First-principles data

Calculations on monoclinic Bi₆O₈S (C2/m, monoclinic) with HSE yield a computed band-gap energy of 1.0 eV.

With HSE, we obtain for EuGd2BeO5 (Pnma) a computed band-gap energy of 0.4 eV.

With PBE0, we obtain for Pb8MnGe7F48 (P-1) a computed band-gap energy of 5.4 eV.

Calculations on Ba2Zr7O16 (R-3) with DD-RSH-CAM with spin-orbit coupling yield a computed band-gap energy of 6.5 eV.